formula, space group, system, functional, remark, result
ruthenium monosilicide, "Pm-3m, #221", "V_Si–F complex, 8 Ru and 6 Si around the fluorine atom", r2SCAN+rVV10 on rescaled r2SCAN geometries, not checked against measurements, "ZPE-uncorrected E_bind(F_i–vacancy) with attraction taken as positive 2.89 eV; F–vacancy binding energy (relative to interstitial F, positive for attraction, with r2SCAN ZPE correction) 2.93 eV"
wurtzite GaN alloyed with Sc at 25% of the cation sites, -, "(0001) thin film, +1% epitaxial strain, one Ga36Sc12N48 SQS supercell, lowest unconstrained path found for ferroelectric switching of 48 f.u.", r2SCAN+rVV10, not checked against measurements, energy barrier for polarization reversal 91.2 meV per formula unit